Computed values

| Crystal | Space group | System | Theory | Wire-grid extinction ratio at 365 nm [dB] | Wire-grid transmittance at 365 nm [%] |
|---|---|---|---|---|---|
| Cu23 Sn6 | Fm3̄m | - | Meep, on r2SCAN | 26.0 | 68 |
| Cu7 Pd6 | I4/mmm | - | Meep, on r2SCAN | 21.2 | 65 |
| D03 Fe₃Ga | - | - | Meep, on r2SCAN | 27.8 | 67 |
| Al7 Cu16 Zr6 | Fm3̄m | - | Meep, on r2SCAN | 23.2 | 65 |
| Cr1 Ga1 Se3 | Pnma | - | Meep, on r2SCAN with the gap of HSE06 | 16.4 | 73 |
| Cr1 Na1 Se2 | R3̄m | gap: G0W0, wavelength: 365, period: 100, width: 30, height: 150 | Meep, on r2SCAN with the gap of VASP's G0W0 from r2SCAN | 18.2 | 70 |
| face-centered tetragonal In | - | - | Meep, on r2SCAN | 26.1 | 88 |
| Er6Cu16Al7 | Fm-3m | - | Meep, on r2SCAN | 22.2 | 65 |
| Ge1 Si1 Ti1 | Fdd2 | - | Meep, on r2SCAN | 43.2 | 62 |
| β-Co | - | - | Meep, on r2SCAN | 33.1 | 69 |
| O7 Ru2 Tl2 | Fd3̄m | gap: own, wavelength: 365, period: 100, width: 30, height: 150 | Meep, on r2SCAN with the gap of VASP's r2SCAN | 21.2 | 66 |